Calculated properties

| Compound | Space group | Case | Method | Result | measured |
|---|---|---|---|---|---|
| copper | - | (0001)-oriented film, about 15 Å thick, with Pd for the outermost Cu | PBE | N(E) within ~0.2 eV of EF 0.382 states/eV per atom | - |
| NbVO5 | Cm | (010) surface, 9.2 Å film | PBEsol | electron affinity χ 5.02 eV | - |
| 4H-silicon carbide | P6_3mc | In_Si (site 2 of 2), 1 in 16 | PBE | a-axis length 3.119 Å; cell length c 10.28 Å; mean distance between the dopant and its 4 nearest neighbours 2.132 Å; volume change per atom 3.181 % | - |
| SnSiGe2O8 | C2 | - | MACE-MPA-0 (machine-learned potential) | G_VRH 22.22 GPa; VRH-averaged elastic modulus E 45.80 GPa; highest Γ-point phonon frequency of the simulation cell 988.3 cm-1 | - |
| RuNi intermetallic | R-3m | under -0.8% of biaxial strain in the (0001) plane ({111} on the underlying cubic axes) | LDA | N(E) within ~0.4 eV of EF 1.329 states/eV per atom | - |
| PdPtGe2 (palladium platinum germanide) | Pmc2_1 | - | MACE-MPA-0 (machine-learned potential) | formation energy from the elements -0.48 eV atom⁻¹ | - |
| GeSi2N4 | P21/m | - | MACE-MPA-0 (machine-learned potential) | atomic volume 11.2 Å³ per atom | - |
| magnesium orthogermanate | I-42d | - | PBEsol | calculated band gap Eg 3.26 eV | Mg2GeO4 (spinel, Fd-3m): optical gap 5.1 eV (film, spectroscopic ellipsometry) |
| Mn3Sn intermetallic | P6_3/mmc | (0001)-oriented surface, 8.5 Å film | PBE | net spin moment 1.63 μB per atom | - |
| TiSnSe2Te2 | Pm | neutral Va_Se (next to 2 Sn and 1 Ti), 24-atom cell | r2SCAN+D3(BJ) | N(E) within ~0.4 eV of EF 0.396 states/eV per atom | - |
| Sb2SeTe2 | Cm | (010) surface, 8.4 Å film | PBE | average nearest-neighbour interatomic distance 2.732 Å; z_max − z_min of the slab's atomic positions 9.068 Å; closest atom–atom distance 2.581 Å | - |
| Si2CGe | R3m | - | r²SCAN | N(E) within ~0.2 eV of EF 0.202 states/eV per atom; mean magnitude of the group velocity on the Fermi surface 6.838 10⁵ m/s | - |